## Al/Ta co-substituted rutile TiO₂ (1 Al and 1 Ta per 8 f.u., each replacing one Ti), lowest-energy configuration found, (110) film epitaxially strained to IrO₂, space group Cm
r²SCAN+rVV10 results
remark: not checked against measurements; for one orientation of the dopants
computed E_gap: 2.45 eV

## reaction Rh(acac)(CO)2* → Rh(CH3C(O)CHC(CH2)O)(CO)2* + H* on Rh(111) precovered with 10.2 Si per nm², 1.57 nm² cell, acac: acetylacetonate
r²SCAN+rVV10//rev-vdW-DF2 results
remark: the same calculation in rev-vdW-DF2 missed its lab check on clean surfaces' barriers; the slab's lower magnetic state isn't used
forward activation barrier from the adsorbed reactant: 1.04 eV
transition-state energy referenced to the vapour-phase reactant: -2.65 eV

## hydroxylated m-HfO₂(-111) surface (OH coverage: 2.3 nm⁻² terminal, 2.3 nm⁻² bridging), band of the bend of OH bonded to Hf (one mode per cell) at the reacting site before the step O-H* + SiMe3(NMe2) → O-SiMe3* + HNMe2, simulation cell of 1.3 nm²
DFT-PBEsol results
remark: not checked against measurements
infrared band strength per cell for out-of-plane polarisation: 18 km/mol

## gas-phase reaction SnCl2(C2H4) → SnCl2 + C2H4
ωB97M(2)//PBE0-D3(BJ) results
remark: not checked against measurements; a ligand is only loosely held
bond dissociation enthalpy at 298 K: 30.0 kJ/mol

## single tungsten solute atom on a substitutional site 2.2 Å below the (0001) surface of titanium
rev-vdW-DF2 results
remark: this method missed its lab check on pure metals; magnetic, but relaxed without spin; reference state: magnetic, but relaxed without spin
E_segr from a like site at 4.5 Å depth to this site (negative if exothermic): -0.07 eV

## an O vacancy in amorphous In-Ga oxide (In:Ga = 1:5), mean over sites
DD-PBE0 results
remark: a learned potential made the glass; not checked against measurements
(2+/0) transition level below the conduction band: 0.69 eV
thermodynamic transition level ε(+2/0) measured downwards from the CBM, after any downhill hop in each charge state: 0.42 eV
depth of the +2/0 charge-transition level below the conduction-band minimum, same site for both charge states: 0.81 eV

## reaction RuO(MeCp)* → Ru(MeCp)* + O* on Ru(0001)
optB88-vdW//rev-vdW-DF2 results
remark: the same calculation in rev-vdW-DF2 missed its lab check
forward activation barrier from the adsorbed reactant: 0.15 eV

## interstitial O at the (111) twin boundary in MnP-type NiSi, 0.88 solute atoms per nm²
PBEsol + Landauer transport results
remark: the same calculation in r2SCAN missed its lab check on pure metals' clean boundaries; may not be converged
excess specific resistance relative to the clean boundary: 0.060 fΩ m²
specific resistance: 1.53 fΩ m²
average reflection probability R: 48.7 %
Landauer–Büttiker conductance per unit area: 0.3190 ×10¹⁵ S/m²

## Cu(100) with adsorbed ZrCl₄ and no other surface species or termination layer, molecularly adsorbed at 0.99 per nm²
r²SCAN+rVV10 results
remark: this method missed its lab check
adsorption energy, negative when adsorption is favourable: -1.91 eV

## the gas-phase dissociative ionization e⁻ + GeMe2Cl2 → GeMe2Cl + Cl⁺ + 2 e⁻
r²SCAN-D4//ωB97X-D3(BJ) results
remark: not checked against measurements
thermodynamic threshold energy at 0 K: 17.24 eV

## amorphous Al2O3 on amorphous SiO2, O atom (bonded to 1 H at 0.98 Å and 2 Al at 1.80 to 1.81 Å; bonded to the added H; 0.5 Å into the amorphous SiO2 from the interface) at interstitial H (charge +1; 1.5 Å into the amorphous SiO2 from the interface) in a stack
r²SCAN ΔSCF on HSE06 geometries results
remark: atoms' shifts narrowly missed their lab check; one small model of the interface; includes a wider rearrangement of the stack; includes this model's interface dipole
core-level shift (CLS) of O 1s from its mean binding energy inside the pristine (defect-free) amorphous Al₂O₃: 2.66 eV

## cubic rocksalt (B1) ZnO with 25% calcium substitution on the cation sublattice, no applied stress, one SQS realization with cell contents Zn₃₆Ca₁₂O₄₈
r²SCAN+rVV10 results
effective coordination number (ECN) of Zn: 5.7
mean bond length at Zn sites: 2.147 Å
effective coordination number (ECN) of Ca: 5.9
mean bond length at Ca sites: 2.286 Å
effective coordination number (ECN) of O: 5.7
mean bond length at O sites: 2.175 Å

## V_O in a Ti₃AlC(001)/m-HfO₂(001)/Ti₃AlC(001) stack, distance to the outermost electrode plane 2.0 Å, interface 1, neighbours: 2 Hf, 1 Ti, sheet density 7.5×10¹³ cm⁻²
DFT-PBEsol results
remark: one site in one model; the oxide holds a little charge at the Fermi level; only its sign was checked against measurements
Δφ_bn (positive if EWF rises): 0.12 eV

## H₂O(ads) on Mo(111)
r²SCAN+rVV10//rev-vdW-DF2 results
remark: the same calculation in rev-vdW-DF2 missed its lab check
surface binding energy of the adsorbate, E_b (negative if bound): -0.89 eV

## initially adsorbate-free anatase TiO₂(101) with 5.2 × 10¹⁴ O atoms/cm² replaced, 2 F for each O, removal of one surface atom as TiF4(g), cell area 1.16 nm²
RPBE//r²SCAN+rVV10 results
remark: not checked against measurements; an upper bound
removal energy of the most easily removed site found, with surface species providing any ligands: 1.14 eV

## ZnInGaO4 [R3m], F on O's site, ordered model, (1 Ga + 3 Zn)-coordinated O site, charge +1
DFT-PBEsol results
remark: its small supercell probably lowers the symmetry
minimum principal value of the onsite force-constant tensor Φ_ii of the fluorine atom: 3.3 eV/Å²
on-site force constant of F along the intermediate principal axis: 5.5 eV/Å²
on-site spring constant k_max of fluorine in the direction of greatest stiffness: 5.5 eV/Å²

## SiCl₂(ads) → SiCl(ads) + Cl(ads) on the Ni(111) surface
r²SCAN+rVV10//rev-vdW-DF2 results
remark: not checked against measurements
reaction energy with each species adsorbed separately: -0.67 eV

## the aqueous cleavage of the Si-F bond of Si(OSiH3)3-F (a cluster model of fluorinated SiO2) by water (helped by NH3), 3 further explicit waters, etchant at 1 mol/L, associative path
ωB97M-V/SMD//B3LYP-D4 results
remark: this method missed its lab check
Gibbs free energy of the reactant complex relative to the separated reactants at 25 °C: 29.4 kJ/mol
relative Gibbs energy of TS1 (Si-O formation, 25 °C, separated reactants taken as zero): 47.7 kJ/mol
ΔG of the first intermediate (adduct) vs. separated reactants at 25 °C: 38.2 kJ/mol
ΔG of the second intermediate vs. separated reactants (adduct, 25 °C): 11.2 kJ/mol
ΔG(TS3, Si–F cleavage) vs. separated reactants at 25 °C: 25.3 kJ/mol
G(product complex) − G(separated reactants) at 25 °C: 5.9 kJ/mol

## amorphous Ga₂O₃, O atom (bonded to 2 Ga; 3.16 Å from the defect) at an O vacancy (charge 0; the missing O was bonded to 4 Ga; nearest metals Ga at 1.4 Å, Ga at 2.0 Å, Ga at 2.1 Å, Ga at 2.2 Å and Ga at 3.4 Å)
DFT-r2SCAN results
remark: not checked against measurements; a learned potential made the glass; with the core hole its sign may differ
ΔE_B(O 1s, initial state) with respect to the pristine-film O average: -1.07 eV
ΔE_B(O 1s, initial state) with respect to the same site in the defect-free cell: 0.01 eV

## breakup of surface-bound TiI₂ into surface-bound TiI and I fragments on (021)-oriented, Si-terminated C49 TiSi₂ (crystal axes chosen so that a < c < b)
r²SCAN+rVV10//rev-vdW-DF2 results
remark: this method puts whole depositions too far uphill
reaction energy with each species adsorbed separately: -0.29 eV

## amorphous 2:1:1 indium-gallium-zinc oxide, 99 O atoms, pristine, quenched model 6
r²SCAN with semicore states results
remark: such values missed their lab check; a learned potential made the glass
mean abs(C_Q) of O-17 over all sites: 3.43 MHz
site-averaged magnitude of the ¹⁷O NMR quadrupolar coupling C_Q (44 sites with 3 metal atoms in the first coordination shell): 4.49 MHz
site-averaged magnitude of the ¹⁷O NMR quadrupolar coupling C_Q (55 sites with 4 metal atoms in the first coordination shell): 2.58 MHz

## Ge(100)-(2×1), with one OH and one H on each dimer, and every OH on the same side of the row, band of the antisymmetric deformation of CH3 bonded to Si (6 modes per cell) at the reacting site after the step O-H* + SiMe3(NMe2) → O-SiMe3* + HNMe2, 1.3 nm² cell
r²SCAN+rVV10 results
remark: not checked against measurements; this method's intensities are noisy on Si and Ge, and weak ones by twofold or more; the product may have lower forms
infrared band strength per cell for out-of-plane polarisation: 3.6 km/mol

## tetragonal (P42/nmc) HfO2 with Gd on 12.5% of the cation sites, Ti on 6.25% of the cation sites and compensating vacancies on 3.12% of the O sites, stress-free, one quasi-random Hf26Gd4Ti2O62 cell
DFT-HSE06 results
remark: not checked against measurements; the tetragonal cell is distorted, and is tetragonal only on average; nearer to cubic than to tetragonal
smallest of the three pseudocubic lattice parameters: 5.116 Å
intermediate edge length of the pseudocubic cell: 5.128 Å
max(a_pc, b_pc, c_pc): 5.145 Å

## antipolar orthorhombic (Pbca) ZrO2 with Si on 3.12% of the cation sites and uncompensated vacancies on 3.12% of the O sites, stress-free, one quasi-random Zr31SiO62 cell
HSE06 on r²SCAN+rVV10 geometries results
remark: not checked against measurements
computed E_gap (counting any defect levels): 1.94 eV